Task: estimate the HSE06 result for NbHfBiO$_{6}$ (space group P4$_{2}$nm, no. 102).
Answer: calculated band gap 3.5 eV

Q: What does r2SCAN+rVV10 give for EuFrCl$_{3}$ (space group I4/mcm, no. 140)?
A: The calculated band gap is 1.0 eV.

Q: What does r2SCAN+rVV10 give for C14H12O4S8 (space group P-1)?
A: The calculated band gap is 1.8 eV.

Task: estimate the HSE06 result for In2CrSbO8 (space group Cmmm).
Answer: calculated band gap 1.6 eV

Task: estimate the HSE06 result for ZrGdBa$_{2}$O$_{6}$ (space group C2/m, no. 12).
Answer: calculated band gap 0.0 eV

Task: estimate the HSE06 result for PtCuCl$_{4}$ (space group C2/c, no. 15).
Answer: calculated band gap 1.6 eV

Q: What does HSE06 give for hexagonal Ga$_{2}$S$_{3}$ (space group P6$_{1}$, no. 169)?
A: The calculated band gap is 2.9 eV.
Measurements on Ga2S3 (Cc) find a band gap of 3.2 eV.

Task: estimate the r2SCAN+U+rVV10 result for Fr2CuMoCl6 (space group Fm-3m).
Answer: calculated band gap 1.4 eV

Q: What does HSE06 give for GaZnCsBr$_{4}$ (space group P2$_{1}$/m, no. 11)?
A: The calculated band gap is 4.0 eV.

Task: estimate the HSE06 result for C$_{8}$H$_{20}$N$_{22}$O$_{6}$ (space group P-1, no. 2).
Answer: calculated band gap 4.0 eV

Task: estimate the HSE06 result for RhTl$_{2}$Cl$_{6}$ (space group R-3, no. 148).
Answer: calculated band gap 0.0 eV

Q: What does HSE06 give for Ga$_{4}$La$_{2}$Ba$_{6}$O$_{15}$ (space group Cc, no. 9)?
A: The calculated band gap is 5.2 eV.